{"compound": "Co4FeMn3", "space_group": "P4/mmm", "method": "r²SCAN", "reflectance (450 nm) [%]": 53, "reflectance (550 nm) [%]": 50, "reflectance (633 nm) [%]": 52, "reflectance (650 nm) [%]": 51}
{"compound": "SnF3", "space_group": "C2/c", "method": "r²SCAN shifted to the HSE06 gap", "refractive index at long wavelengths": 1.62, "electronic permittivity": 2.62, "refractive index at 589 nm": 1.65, "birefringence at long wavelengths": 0.025, "birefringence at 589 nm": 0.029, "Abbe number": 31}
{"compound": "SnZn3Ni4", "space_group": "I4/mmm", "method": "r²SCAN", "states at Fermi level with spin-orbit coupling [per eV per atom]": 0.59}
{"compound": "V2NiF12", "space_group": "P-1", "method": "r²SCAN+U+rVV10", "electron mass (at 10° from [111]) [m_e]": 20, "electron mass (at 11° from the normal to the bc plane) [m_e]": 24, "electron mass (at 23° from [01−1]) [m_e]": 36}